Within TM, neutral Va_Pt in Hf2VPtN (hafnium vanadium platinum nitride) (space group P4/mmm, no. 123) (30 atoms per supercell) is found to have a DOS near E_F (about ±0.4 eV) of 0.598 states/eV per atom, a spin polarization near the Fermi level of -19.33 %, a total spin moment m_s of the cell of 6.741 Bohr magnetons and a max. atomic spin moment m_s of 0.946 Bohr magnetons.
the Rb2MgHF3(100) surface (space group Immm, no. 71) (slab thickness = 10.1 Å) was studied in MS0, where its EA equals 0.6 eV.
the Pt-Zn-In-Ga compound Pt4Zn2InGa (space group Amm2, no. 38) was studied in PET-OMAD-S (machine-learned potential), where its modulus of rigidity (Hill average) equals 50.88 GPa, its Young's modulus E in the Hill approximation equals 139.3 GPa, its highest Γ-point phonon frequency of the simulation cell equals 221.4 cm⁻¹, its Poisson's ratio (Voigt–Reuss–Hill average) equals 0.369, its polycrystalline longitudinal elastic wave velocity v_l equals 4.017 km s⁻¹ and its aggregate shear-wave velocity V_S equals 1.830 km s⁻¹.
In experiments on CuInS2 (I-42d), a = 5.517, c = 11.05 Å (tetragonal). chalcopyrite CuInS2 was studied in r2SCAN, where its a-axis length equals 5.521 Å and its unit-cell edge length c equals 11.13 Å.
Within PBEsol, InCr4CoSe8 (space group F-43m) is found to have an a-axis length of 10.44 Å.
HfTi2Fe3IrRh2Ga3 (space group Cm, no. 8) was studied in PBEsol, where its DOS near E_F (about ±0.4 eV) equals 0.306 states/eV per atom and its mixing energy relative to HfTi2Fe3Rh3Ga3 and HfTi2Fe3Ir3Ga3 in the Imm2 structure equals -1.305 meV atom⁻¹.
Neutral Va_Bi in Ca2BiAs (calcium bismuth arsenide) (space group P4/mmm, no. 123) (32 atoms per supercell) was studied in LDA, where its DOS near E_F (about ±0.4 eV) equals 0.449 states/eV per atom.
The (10-10) surface of Zr2V3Ir (space group P63/mmc) (8.9 Å film) was studied in r2SCAN, where its calculated energy gap equals 0.0 eV.